Calculated properties

LiHSe (Ama2) by GGA-PBEsol → V/N 17.6 A^3/atom
Mg2Cu2HfSiO8 (C2/m) by MACE-MPA-0 (machine-learned potential) → V/N 10.8 A^3/atom
Ni$_{2}$CuIn (I4/mmm) by optB88-vdW → V/N 13.6 A^3/atom
V$_{4}$Ga$_{2}$BC (Pm) by r²SCAN → V/N 12.1 A^3/atom
CoIrGeSi$_{3}$ (Cm) by HSE → V/N 14.2 A^3/atom
RbMoTeO$_{6}$ (P312) by GGA-PBEsol → V/N 16.9 A^3/atom
ordered BaMg$_{2}$Sb$_{0.5}$As$_{0.5}$Bi (Cm) by PET-OMat-S (machine-learned potential) → V/N 32.7 A^3/atom
PtPdV6Si2Ge2 (Pm) by PET-OMat-S (machine-learned potential) → V/N 14.0 A^3/atom